ωB97X-D3(BJ) run on gaseous C(OH)2, name: dihydroxocarbon finished: C Hirshfeld charge = -0.07 e, Hirshfeld charge per hydroxo ligand = 0.03 e
ωB97X-D3(BJ) run on gaseous CFClBr2⁻, doublet, anion of: dibromochlorofluoromethane finished: C Hirshfeld charge = -0.03 e, F Hirshfeld charge = -0.10 e, Cl Hirshfeld charge = -0.12 e, lowest Hirshfeld (stockholder) charge at any one bromine centre = -0.59 e, most positive Hirshfeld charge on a single Br atom = -0.15 e, Hirshfeld spin population ρ_spin(C) = 0.44
ωB97X-D3(BJ) run on gaseous COBr⁻, singlet, in loosely held pieces, anion of: bromooxocarbon finished: C Hirshfeld charge = 0.03 e, O Hirshfeld charge = -0.15 e, Br Hirshfeld charge = -0.88 e
ωB97X-D3(BJ) run on gaseous CH4⁺, doublet, cation of: methane finished: C Hirshfeld charge = 0.20 e, lowest Hirshfeld (stockholder) charge at any one hydrogen centre = 0.15 e, most positive Hirshfeld charge on a single H atom = 0.24 e, Hirshfeld spin population ρ_spin(C) = 0.63, minimum H atomic spin population (Hirshfeld) = 0.03, highest H Hirshfeld spin population = 0.16